{"formula": "ZrSi2 on top of GaAs(001)", "xc": "r²SCAN", "specific interface energy γi [J/m^2]": 0.26}
{"formula": "double-layer CaB2Se6", "xc": "r²SCAN+rVV10", "remark": "this method failed a lab check: work of separation", "work of separation [J/m^2]": 0.343}
{"formula": "PtIn2 on top of GaN(000-1)", "xc": "r²SCAN with HSE06 band edges", "remark": "this method failed its lab check", "n-SBH [eV]": 1.74, "p-SBH [eV]": 1.41}
{"formula": "NbO on top of β-Ga2O3(001)", "xc": "r²SCAN with HSE06 band edges", "remark": "this method failed its lab check", "n-SBH [eV]": 0.19, "p-SBH [eV]": 3.99}
{"formula": "hexagonal NbB2(10-11)/tetragonal CdZnTe2(100) [zincblende (110)]", "xc": "r²SCAN+rVV10", "shortest distance across the interface [Å]": 2.34, "interfacial dipole [eV]": -0.02}
{"formula": "monolayer BiOBr on NiSi2(111)", "xc": "r²SCAN+rVV10 with HSE06 band edges", "remark": "this method failed a lab check: a barrier's change between two contacts, against spectra", "p-SBH [eV]": 3.287}
{"formula": "ZrAs on top of AlN(0001)", "xc": "r²SCAN", "specific interface energy γi [J/m^2]": 2.15}
{"formula": "cubic InAs(100)/hexagonal SrCuAs(10-10)", "xc": "r²SCAN+rVV10", "work of separation [J/m^2]": 0.79, "shortest distance across the interface [Å]": 2.33, "interfacial dipole [eV]": 0.49}
{"formula": "Sn substituting for Ge at the NiGe(010)/Ge(001) interface", "case": "0.78×10¹⁴ per cm²", "xc": "r²SCAN", "remark": "the Fermi level reaches a band edge; an idealized interface; this method failed its lab check", "n-SBH shift relative to the undoped interface [eV]": -0.01}
{"formula": "MgY on top of ZnO(0001)", "xc": "r²SCAN", "specific interface energy γi [J/m^2]": -8.84}
{"formula": "P63mc CdS(10-10) on Fd-3m Ge(111)", "xc": "r²SCAN+rVV10 with HSE06 band edges", "valence band offset of CdS with respect to Ge [eV]": -2.07, "conduction band offset of CdS with respect to Ge [eV]": -0.55, "observed": "the interface of Ge with CdS: valence band offset 1.75 eV (Ge's edge is the higher, Ge overlayer on f substrate, photoemission), conduction band offset 0 eV (in size, amorphous Ge on cleaved CdS, photoemission)"}
{"formula": "amorphous Si0.7Y0.3O1.85 on InAlAs2", "xc": "r²SCAN", "remark": "a learned potential made the glass; this method failed its lab check", "ρ (insulator) [g/cm^3]": 3.134, "optical permittivity of the dielectric": 2.604}
{"formula": "cubic SnTe(111)/orthorhombic RuAl2(001)", "xc": "r²SCAN+rVV10", "work of separation [J/m^2]": 1.46, "shortest distance across the interface [Å]": 2.60, "interfacial dipole [eV]": -0.18}
{"formula": "TiPt3 on diamond(001)", "xc": "r²SCAN", "specific interface energy γi [J/m^2]": 4.09}
{"formula": "monolayer GaSe on Pd(100)", "xc": "r²SCAN+rVV10 with HSE06 band edges", "remark": "this method failed a lab check: a barrier's change between two contacts, against spectra", "n-SBH [eV]": 1.199, "p-SBH [eV]": 1.789}
{"formula": "V5Si3 on top of AlSb(110)", "xc": "r²SCAN", "specific interface energy γi [J/m^2]": 1.76}